BLYP+D3(BJ) run on CsLiTeBr2Cl4 [C2] (remark: doubtful) finished: hole eff. mass (directional harmonic avg.) = 5.672 m₀
LDA run on Cs2Rb2OAt2 [I4/mmm] finished: hole eff. mass (directional harmonic avg.) = 1.357 m₀
r²SCAN+D3(BJ)-ATM run on Sc2O2ClBr [Pmm2], 2D sheet, number of layers: 1 finished: hole eff. mass (directional harmonic avg.) = 1.121 m₀
r²SCAN+D3(BJ) run on In2Ga6Se7S [Cm] finished: hole eff. mass (directional harmonic avg.) = 0.322 m₀
PBEsol run on Pb2GeSe4 [Ama2] finished: hole eff. mass (directional harmonic avg.) = 0.510 m₀
LDA run on ZnIn2S4 [P-42m] finished: hole eff. mass (directional harmonic avg.) = 0.381 m₀
HSE06 run on MgAlInSnO6 [R3] finished: hole eff. mass (directional harmonic avg.) = 2.218 m₀, mixing energy relative to MgIn2SnO6 and MgAl2SnO6 in the R3 structure = 13.19 meV per atom
r2SCAN run on Sr2Ca3Bi2O2 [P-4m2] finished: hole eff. mass (directional harmonic avg.) = 0.230 m₀, arithmetic mean of the Voigt and Reuss shear moduli = 29.75 GPa, aggregate Young's modulus Y (VRH) = 74.65 GPa, mixing energy relative to Sr5Bi2O2 and Ca5Bi2O2 in the P4/mmm structure = 12.13 meV per atom, ν_VRH = 0.255, longitudinal sound speed in the polycrystalline material = 4.154 km s⁻¹
SCAN+rVV10 run on ScIn2N3 [Immm] finished: hole eff. mass (directional harmonic avg.) = 0.445 m₀
OFR2 run on SrSn2Se3 [P-3m1] finished: hole eff. mass (directional harmonic avg.) = 0.202 m₀
GLLB-SC run on epsilon-InSe [P-6m2], sheet, 3 layers finished: hole eff. mass (directional harmonic avg.) = 3.279 m₀
vdW-DF3-opt1 run on NaTaN2 [I-42d] (remark: doubtful) finished: hole eff. mass (directional harmonic avg.) = 1.370 m₀